First-principles data

At the r2SCAN, for the best-conducting or the mean polarisation level, ThRhSi₃ (thorium rhodium silicide) (I4mm, No. 107) (remark: above a zero of ε1 at 1.09 eV that is too damped to count) shows a lowest plasmon energy for the most conductive or the average polarisation of 16.97 eV.
According to r2SCAN+rVV10, ordered Mg₀.₆Hg₀.₄Se (I4̄m2, No. 119) has a hydrostatic piezoelectric charge coefficient of 0.0 pC/N, a max. piezoelectric shear coefficient d_shear of 14.0 pC/N, a highest piezoelectric coupling k² for thickness-shear vibration of 4.2 % and a figure of merit for sensing in a substrate-clamped film of 3.3 GV/m.
At the Boltzmann equation in r2SCAN level, ordered Ga₀.₂₅Al₀.₇₅N (Pmn2₁, No. 31) (temperature: 300) shows an average lattice thermal conductivity at 300 K from the Boltzmann transport equation with r2SCAN of 119.69 W m-1 K-1, a r2SCAN BTE phonon thermal conductivity κph in the direction of poorest heat conduction at 300 K of 109.26 W m-1 K-1, a κL,max/κL,min at 300 K (r2SCAN, BTE) of 1.16, a mode-averaged phonon linewidth normalized by frequency at 300 K with the r2SCAN meta-GGA of 0.3 % and a relative coherence contribution to the lattice thermal conductivity at 300 K (BTE, r2SCAN) of 0.00 %.
At the r²SCAN level, Pb4Bi (R-3m) shows a net spin moment of 0.00 μ_B/atom.
At the r²SCAN level, the Sm-Pd-Pt compound SmPd₂Pt₃ (P6/mmm, No. 191) shows an enthalpy of formation of -0.72 eV/atom.
At the r²SCAN level, Sc2ZnGe2 (P4/mbm) shows a phonon-limited resistivity at 300 K along the most conductive direction (r2SCAN, with any spin-orbit correction) of 36.94 uOhm cm.
According to rev-vdW-DF2, NbWSe₄ (niobium tungsten selenide) (P6̄m2, No. 187) has a D_calc of 7.72 g/cc, a signed distance to the hull of all other phases (positive above) of 15 meV per atom and an electronic DOS g(EF) of 0.50 per eV per atom.
At the r²SCAN level, the Y-Au-Al compound Y₃AuAl₃ (Cmcm, No. 63) shows a D_calc of 5.59 g/cc, a signed distance to the hull of all other phases (positive above) of 67 meV per atom, a cohesive energy per atom of 4.39 eV/atom and an electronic DOS g(EF) of 0.68 per eV per atom.
At the strained cells' stresses (r2SCAN+rVV10) level, Ge₂SiS₆ (C2/c, No. 15) shows a longitudinal elastic constant cl (input to AMSET) of 48 GPa.
According to r2SCAN+rVV10, the (11-2) surface of Ta2NiAs (P21/m) (no spin) has a workfunction of 4.46 eV.
At the r²SCAN level, Ta₂AsO₆F (Imma, No. 74) shows a net spin moment of 0.00 μ_B/atom.
At the r²SCAN level, a (010) slab of Sr₇Pb₃N₂ (strontium lead nitride) (Pmna, No. 53) shows a γ_surf of 0.66 J m⁻².
According to Eliashberg theory (on r2SCAN's linear response, with PBEsol's spin-orbit correction), La₃SnO (lanthanum tin oxide) (Pm3̄m, No. 221) has an intrinsic coherence length ξ0 (r²SCAN, SOC-corrected where applicable) of 84 nm, a λ⟨ω²⟩ (r2SCAN, with any SOC correction) of 192 meV² and an α²F-weighted log-average phonon energy from r2SCAN, including any correction for SOC of 11.1 meV.
At the r2SCAN+rVV10 level, the Sm-Pd-Hg compound SmPdHg (P6̄2m, No. 189) shows a B0 of 99 GPa.
At the r²SCAN level, Mg₂GeO₄ (R3̄, No. 148) shows a computed Kane parameter Ep for the transition across the lowest direct bandgap of 0.00 eV.
According to Boltzmann equation in r2SCAN, BaGa₂SiSe₆ (P1, No. 1) has a relative coherence contribution to the lattice thermal conductivity at 300 K (BTE, r2SCAN) of 14.45 %, a κL,max/κL,min at 300 K (r2SCAN, BTE) of 1.15, a r2SCAN BTE phonon thermal conductivity κph in the direction of poorest heat conduction at 300 K of 0.66 W m-1 K-1, an average frequency-normalised phonon linewidth at 300 K (Boltzmann transport, r2SCAN) of 2.53 % and an average lattice thermal conductivity at 300 K from the Boltzmann transport equation with r2SCAN of 0.70 W m-1 K-1.
According to r2SCAN, for the best-conducting or the mean polarisation, La₄Zn₂O (lanthanum zinc oxide) (I4/mmm, No. 139) (remark: above a zero of ε1 at 0.39 eV that is too damped to count) has a lowest plasmon energy for the most conductive or the average polarisation of 11.59 eV.
At the r²SCAN level, the Zr-Co-Cu-Sn compound Zr₂CoCuSn₂ (I4̄2d, No. 122) shows an atomic volume of 19.4 Å³/atom.
At the r2SCANh level, ZnHfN₂ (zinc hafnium nitride) (P3m1, No. 156) shows an optical permittivity ε_opt of 6.98, a frequency of the softest optical mode at the Brillouin-zone center of 92 cm-1 and a max. Gamma-point phonon frequency (incl. LO/TO splitting) of 763 cm-1.
At the r²SCAN level, Dy₂Cr₂C₃ (dysprosium chromium carbide) (C2/m, No. 12) (remark: 4f moments left out) shows a net spin moment of 0.00 μ_B/atom.
At the Boltzmann equation in r2SCAN level, PbCd₆O₈ (lead cadmium oxide) (Fm3̄m, No. 225) shows an off-diagonal share of κ_lat at 300 K with the r2SCAN meta-GGA of 12.05 %, a κL,max/κL,min at 300 K (r2SCAN, BTE) of 1.00, a r2SCAN BTE phonon thermal conductivity κph in the direction of poorest heat conduction at 300 K of 3.76 W m-1 K-1, a mode-averaged phonon linewidth normalized by frequency at 300 K with the r2SCAN meta-GGA of 6.3 % and an average lattice thermal conductivity at 300 K from the Boltzmann transport equation with r2SCAN of 3.76 W m-1 K-1.
According to r²SCAN, CaIn₂O₄ (calcium indium oxide) (Fd3̄m, No. 227) (remark: without LO-TO splitting) has an ω_max(Γ) of 598 cm-1.
According to r²SCAN, the Mg-Ga compound Mg₅Ga₂ (Ibam, No. 72) has a modulus of rigidity of 28 GPa and a Young's modulus E of 71 GPa.
According to Boltzmann equation in the hybrid HSE06, with N's mass set to 68, wurtzite LaN (P63mc) (temperature: 300, mass of: N, mass: 68.0) has a wave-like tunneling fraction of κL at 300 K from the HSE06 Boltzmann transport equation with one element's atomic mass altered of 0.60 %, a Γ_4ph/Γ_total of heat-carrying modes (300 K, BTE, HSE06, modified mass for one element) of 4.2 %, a MFP above which phonons carry half of the heat at 300 K (HSE06 Boltzmann transport, mass of one element altered) of 29.9 nm, a lattice thermal conductivity along the a axis at 300 K from the Boltzmann transport equation using HSE06, with the mass of one element altered of 13.84 W m-1 K-1, a κL along b at 300 K (BTE, HSE06, one element's mass modified) of 13.84 W m-1 K-1 and a lattice thermal conductivity along the c axis at 300 K (BTE, HSE06) with the atomic mass of one element altered of 18.11 W m-1 K-1.